According to DFT-HSE06, ε1-Cu₃Ge (space group Pmmn) (r2SCAN structure, axes a < c < b) has a ballistic conductance per unit area across the (111) plane of 0.794 ×10¹⁵ S/m².

At the DFT-HSE06 level, LuTe3 (space group Cmcm) (r2SCAN structure, axes a < c < b) (remark: without dispersion, so weakly bound layers or chains may lie too far apart) shows a ballistic conductance per unit area across the (111) plane of 0.417 ×10¹⁵ S/m².

According to DFT-HSE06, CaNi2Ge2 (space group I4/mmm) (remark: not checked against measurements; this method has a lower state, which isn't used) has a ballistic conductance per unit area across the (001) plane of 0.672 ×10¹⁵ S/m², a ballistic conductance per unit area across the (100) plane of 0.800 ×10¹⁵ S/m², a ballistic conductance per unit area across the (110) plane of 0.774 ×10¹⁵ S/m², a ballistic conductance per unit area across the (101) plane of 0.806 ×10¹⁵ S/m², a ballistic conductance per unit area across the (111) plane of 0.783 ×10¹⁵ S/m² and a mean ballistic G/A, averaged over all planes of 0.775 ×10¹⁵ S/m².

According to r²SCAN + SOC, In2 Li1 Pd1 (space group Fm3̄m) (remark: not checked against measurements) has a ballistic conductance per unit area across the (001) plane of 0.594 ×10¹⁵ S/m², a ballistic conductance per unit area across the (110) plane of 0.604 ×10¹⁵ S/m², a ballistic conductance per unit area across the (111) plane of 0.630 ×10¹⁵ S/m² and a mean ballistic G/A, averaged over all planes of 0.610 ×10¹⁵ S/m².

At the DFT-HSE06 level, pyrite-type NiAs₂ (r2SCAN structure) shows a ballistic conductance per unit area across the (001) plane of 0.191 ×10¹⁵ S/m², a ballistic conductance per unit area across the (110) plane of 0.190 ×10¹⁵ S/m² and a ballistic conductance per unit area across the (111) plane of 0.190 ×10¹⁵ S/m².

At the DFT-PBEsol level, Ga1 Ni2 Ta1 (space group Fm3̄m) (r2SCAN structure) (remark: the lattice has imaginary phonons at 295 K in one or more functionals) shows a ballistic conductance per unit area across the (001) plane of 0.585 ×10¹⁵ S/m², a ballistic conductance per unit area across the (110) plane of 0.608 ×10¹⁵ S/m² and a ballistic conductance per unit area across the (111) plane of 0.634 ×10¹⁵ S/m².

At the DFT-PBEsol level, Ba5 Ga5 Pb1 (space group P6̄m2) (r2SCAN structure) shows a ballistic conductance per unit area across the (0001) plane of 0.190 ×10¹⁵ S/m², a ballistic conductance per unit area across the (101̄0) plane of 0.185 ×10¹⁵ S/m², a ballistic conductance per unit area across the (112̄0) plane of 0.196 ×10¹⁵ S/m² and a ballistic conductance per unit area across the (101̄1) plane of 0.201 ×10¹⁵ S/m².

According to DFT-PBEsol, Ba1 Cd2 (space group Imma) (r2SCAN structure, axes a < b < c) has a ballistic conductance per unit area across the (001) plane of 0.244 ×10¹⁵ S/m², a ballistic conductance per unit area across the (100) plane of 0.280 ×10¹⁵ S/m², a ballistic conductance per unit area across the (010) plane of 0.230 ×10¹⁵ S/m², a ballistic conductance per unit area across the (110) plane of 0.274 ×10¹⁵ S/m², a ballistic conductance per unit area across the (101) plane of 0.270 ×10¹⁵ S/m² and a ballistic conductance per unit area across the (011) plane of 0.245 ×10¹⁵ S/m².

According to LAK, YPd2O4 (space group I41/a) (r2SCAN structure) has a ballistic conductance per unit area across the (001) plane of 0.0247 ×10¹⁵ S/m², a ballistic conductance per unit area across the (100) plane of 0.289 ×10¹⁵ S/m², a ballistic conductance per unit area across the (110) plane of 0.375 ×10¹⁵ S/m², a ballistic conductance per unit area across the (101) plane of 0.251 ×10¹⁵ S/m² and a ballistic conductance per unit area across the (111) plane of 0.348 ×10¹⁵ S/m².

At the LAK level, CaPdCd2 (space group Pnma) (r2SCAN structure, axes c < a < b) shows a ballistic conductance per unit area across the (111) plane of 0.456 ×10¹⁵ S/m².

At the DFT-HSE06 level, B19 MgCd (r2SCAN structure, axes b < a < c) shows a ballistic conductance per unit area across the (111) plane of 0.597 ×10¹⁵ S/m².

At the DFT-PBEsol level, shandite-type Rh₃Pb₂Se₂ (r2SCAN structure) shows a ballistic conductance per unit area across the (0001) plane of 0.276 ×10¹⁵ S/m², a ballistic conductance per unit area across the (101̄0) plane of 0.331 ×10¹⁵ S/m², a ballistic conductance per unit area across the (112̄0) plane of 0.328 ×10¹⁵ S/m² and a ballistic conductance per unit area across the (101̄1) plane of 0.330 ×10¹⁵ S/m².